Calculated properties

Within r2SCAN, the manganese cobalt boride Mn₂₂CoB₆ (space group C2, no. 5) is found to have a mean atomic volume of 11.1 Å³ per atom.

the chromium niobium oxide Cr₂Nb₈O₇ (space group I4/mmm, no. 139) was studied in r2SCAN, where its mean atomic volume equals 12.5 Å³ per atom.

Within r2SCAN, As2 Ba1 Ca2 O8 (space group R3̄, no. 148) is found to have a mean atomic volume of 13.5 Å³ per atom.

Ca5 Ge1 P2 (space group P2₁/c, no. 14) was studied in r2SCAN, where its mean atomic volume equals 27.4 Å³ per atom.

Within r2SCAN, Ba1 Fe4 Ge6 Ru2 Sr2 (space group I4/mmm, no. 139) is found to have a mean atomic volume of 20.0 Å³ per atom.

Within r2SCAN+D4, S2 Te1 (space group P3̄m1, no. 164) is found to have a mean atomic volume of 24.7 Å³ per atom.

Within r2SCAN+U, the calcium cobalt oxide Ca₃Co₂O₅ (space group C2/m, no. 12) is found to have a mean atomic volume of 12.0 Å³ per atom.

Within r2SCAN+U, the potassium cobalt oxide K₂CoO₃ (space group Cmcm, no. 63) is found to have a mean atomic volume of 18.0 Å³ per atom.

Within r2SCAN, orthorhombic MnNiSi is found to have a mean atomic volume of 12.0 Å³ per atom.

Within r2SCAN, Pd2CuZn3 (space group P4/mmm) (no spin) is found to have a mean atomic volume of 13.4 Å³ per atom.

Nb₂Fe₃Co intermetallic (space group R3̄m, no. 166) was studied in r2SCAN, where its mean atomic volume equals 13.6 Å³ per atom.

Within r2SCAN, the lithium iron phosphide LiFe₆P₄ (space group P6̄m2, no. 187) is found to have a mean atomic volume of 11.8 Å³ per atom.

Bi2 Ca1 O6 Si1 (space group P2₁/c, no. 14) was studied in r2SCAN, where its mean atomic volume equals 14.4 Å³ per atom.

As1 Li1 Mo1 S1 (space group P6₃mc, no. 186) was studied in r2SCAN+rVV10, where its mean atomic volume equals 16.0 Å³ per atom.

Within r2SCAN, the cobalt aluminum silicide CoAl₂Si (space group Pna2₁, no. 33) is found to have a mean atomic volume of 13.4 Å³ per atom.

Within r2SCAN+rVV10, Re3Se4F (space group C2/m) is found to have a mean atomic volume of 22.9 Å³ per atom.

Ba1 Hf1 La1 O6 Y1 (space group P2₁, no. 4) was studied in r2SCAN, where its mean atomic volume equals 14.9 Å³ per atom.

BaGa2MoS6 (space group C2/c) was studied in r2SCAN, where its mean atomic volume equals 23.3 Å³ per atom.

Within r2SCAN+rVV10, the chromium zirconium selenide Cr₄Zr₃Se₁₂ (space group P3, no. 143) is found to have a mean atomic volume of 22.6 Å³ per atom.

Within HSE06, NaInSnO4 (space group Pmc21) is found to have a mean atomic volume of 12.3 Å³ per atom.

Within r2SCAN, N1 O5 Ti4 (space group I2₁2₁2₁, no. 24) is found to have a mean atomic volume of 10.6 Å³ per atom.

Within r2SCAN, Al1 Mn1 O6 Sc1 Y1 (space group P31m, no. 157) is found to have a mean atomic volume of 11.2 Å³ per atom.

Within r2SCAN, the scandium tungsten nitride ScW₂N₅ (space group P3̄, no. 147) is found to have a mean atomic volume of 14.6 Å³ per atom.

Within r2SCAN, TiIn2Ge (space group P4/nmm) is found to have a mean atomic volume of 22.1 Å³ per atom.

Within r2SCAN, the barium carbide BaC₂ (space group R3̄m, no. 166) is found to have a mean atomic volume of 19.1 Å³ per atom.

Within r2SCAN, Be7B2C3 (space group R3m) is found to have a mean atomic volume of 6.8 Å³ per atom.

Within r2SCAN, the cadmium titanium nitride Cd₂Ti₄N₃ (space group R3̄m, no. 166) is found to have a mean atomic volume of 12.7 Å³ per atom.

the hafnium selenide Hf₂Se₅ (space group R3̄m, no. 166) was studied in r2SCAN+rVV10, where its mean atomic volume equals 24.9 Å³ per atom.

Within r2SCAN+rVV10, the scandium niobium fluoride ScNbF₇ (space group Imm2, no. 44) is found to have a mean atomic volume of 13.5 Å³ per atom.

Sb2 Se5 W1 (space group P1̄, no. 2) was studied in r2SCAN+rVV10, where its mean atomic volume equals 25.1 Å³ per atom.

Within r2SCAN+U, the copper zinc oxide CuZnO₂ (space group Pna2₁, no. 33) is found to have a mean atomic volume of 11.4 Å³ per atom.

the sodium tin ruthenium oxide Na₂SnRuO₆ (space group P2₁/c, no. 14) was studied in r2SCAN, where its mean atomic volume equals 11.3 Å³ per atom.